Computed values

With HSE06 ΔSCF on r2SCAN+rVV10 geometries, we obtain for a C atom (in C7H9O3Ru; bonded to 3 C and Ru) of the adsorbed product of the step O-Ru(EtCp)* + O3 → O-Ru(EtCpO3)* (earlier: Ru(EtCp)(dmpd) binds at O-H and loses dmpd as Hdmpd; dmpd = 2,4-dimethylpentadienyl) on α-cristobalite SiO2(101) with 4.9 single silanols per nm² (coverage 0.61 per nm²) (remark: its lab check passed, but had no case like this; the product may have lower forms) a BE(C 1s) relative to E_vac of the surface prior to adsorption (single-line experimental calibration) of 290.32 eV. Calculations on the dissociation of adsorbed CH3CH2I into adsorbed C2H5 and I on Cl-precovered Ir(111) (7.8 Cl atoms per nm²) (1.03 nm² surface supercell) with rev-vdW-DF2 (remark: the barrier may be too high, as the path starts above the reactants' lowest state; the layer rearranges into a higher form than its reference, and a lower one may exist; the search may have missed a lower arrangement of the layer; a lower path, on which other bonds change too, may exist) yield a transition-state C–I bond length for the bond being broken of 3.16 Å, a transition-state imaginary-mode wavenumber with immobile slab atoms, sign dropped of 83 1/cm, a transition-state net Bader charge of the adsorbate of 0.46 e and a zero-point energy contribution to the forward activation barrier of -0.09 eV. Calculations on C on O's site next to W on Hf's site in monoclinic HfO2 in P21/c (charge +1, spin 1/2, on the O site with 4 Hf at a mean 2.20 Å, about C1 symmetry, nucleus: O with 3 Hf at 2.15 to 2.27 Å, 1 W at 2.20 Å, 1 C at 2.44 Å and 1 O at 2.44 Å, 2.44 Å from the atom with the most spin) with HSE06 hybrid DFT (remark: this charge is never the stable one) yield a PAW-sphere p spin population of the atom of 0.076 electrons. With LAK on r2SCAN geometries, we obtain for AlAs (F-43m) with C on 3.12% of the Al sites (6.8×10²⁰ cm⁻³) (periodic array of neutral dopants, at the undoped r2SCAN lattice, no spin-orbit coupling) (remark: not checked against measurements) a computed change in the gap between the host-like VBM and CBM on doping of -0.046 eV. Calculations on the fluorine-zirconium pair (FO–ZrAl) in alpha-aluminium oxide in No. 167 (minimum-energy configuration at every charge state) with r2SCAN meta-GGA (remark: the spin is unsure; not checked against measurements) yield a P_min (q = 0), lowest principal value of the elastic dipole tensor Pij (P > 0 for expansion) of 15.5 eV, a P2 (q = 0), elastic dipole tensor eigenvalue with P1 ≤ P2 ≤ P3 (positive for expansion) of 23.3 eV and an elastic dipole tensor, max. principal value (q = 0, > 0 for expansion) of 41.3 eV. Calculations on a Ga atom (with a share of the trapped electrons; neighbours O at 1.88, 1.90 and 1.94 Å; nearest metal In at 2.86 Å; 1.31 Å from the defect) at an O vacancy (charge 0; the missing O was bonded to 2 In and 2 Ga; nearest metals Ga at 1.3 Å, In at 1.9 Å, In at 2.2 Å, Ga at 2.6 Å and Ga at 3.6 Å) in amorphous indium-gallium oxide (1:1 In:Ga) with HSE06 ΔSCF on r2SCAN geometries (remark: not checked against measurements; a learned potential made the glass) yield a gallium 2p core-level binding energy minus its mean value in the film without defects of -0.97 eV. With RPBE on r2SCAN geometries, we obtain for one impact of a neutral 35 eV Ar atom on Mo(110) surface with θ_O = 0.5 ML in threefold hollow sites and (2×1) order (normal incidence, aimed at a point 0.1 Å from the middle of the widest gap between the top atoms, trajectory passing 1.57 Å from a Mo atom 0.1 Å below the top and 1.60 Å from a Mo atom 0.1 Å below the top, slab at 0 K, at peak force on the projectile) (remark: not checked against measurements; one trajectory, not a mean) a potential energy relative to the slab at rest and the projectile at infinity of 19.59 eV. Calculations on the band of the Ga-O stretch of OH bonded to Ga (2 modes per cell) at the reacting site after the step O-HfCl3* + H2O → O-HfCl2(OH)* + HCl (earlier: HfCl4 binds at O-H and loses Cl as HCl) on amorphous InGaZnO4 with 6.9 OH per nm² (1.2 nm² cell) with r2SCAN+rVV10 (remark: such values missed their lab check in r2SCAN+rVV10; one small patch, and a learned potential made the glass; other bonds also changed, which the equation doesn't show; the product may have lower forms) yield a harmonic band position averaged over modes with intensities as weights of 644 1/cm and a harmonic frequency ω of the deuterated analog (D for H) of 637 1/cm.